{"compound": "NiTaN2", "space_group": "C2/m", "method": "r2SCAN meta-GGA", "G [GPa]": 62, "Young's modulus [GPa]": 170}